Calculated properties

1. (100) SrCuCo2F8 surface [Cmmm, no. 65], 10.2 Å thick film: HSE06 net magnetic moment 0.58 μB/atom
2. Li2UBr6 [C2/m]: PBEsol+SOC net magnetic moment 0.17 μB/atom
3. TaCo$_3$(100) surface [I4/mmm], 3.6 Å film: HSE06 net magnetic moment 1.06 μB/atom
4. karelianite (V$_2$O$_3$): r2SCAN net magnetic moment 0.80 μB/atom
5. Gd$_2$Ge$_2$O$_7$(110) surface [C2/m], 5.5 Å film: HSEsol net magnetic moment 1.27 μB/atom
6. Co$_3$Ag$_2$Cu$_2$ [I4mm]: HISS net magnetic moment 0.88 μB/atom
7. Cr$_3$Al$_4$(100) surface [I4/mmm], 6.0 Å film: r2SCAN (remark: doubtful: the cells may be in different spin or electronic states, so their differences needn't come from the stated change) net magnetic moment 0.48 μB/atom
8. Fe$_2$RhAu [I4/mmm]: PBEsol net magnetic moment 1.63 μB/atom
9. MnCrIr$_6$ [P$\bar{6}$m2]: SCAN+rVV10 net magnetic moment 0.36 μB/atom
10. K2TlFeO4 [I-4]: HSE06 (remark: not the ground state) net magnetic moment 0.62 μB/atom
11. Na2TaVSe4 [P-6m2], (11-20) surface, 8.6 Å film: HSE06 net magnetic moment 0.25 μB/atom
12. Fe$_7$Co$_2$ [P$\bar{3}$m1]: optPBE-vdW net magnetic moment 2.26 μB/atom
13. Co2PtNi4 [Imm2]: AM05 net magnetic moment 0.90 μB/atom
14. PuSb$_2$(110) surface [Cmce], 4.3 Å film: PBEsol net magnetic moment 1.67 μB/atom
15. RhPd$_3$(100) surface [I4/mmm], 5.8 Å film: r2SCAN net magnetic moment 0.59 μB/atom
16. Hf2CrIr [P4/mmm]: r2SCAN net magnetic moment 0.25 μB/atom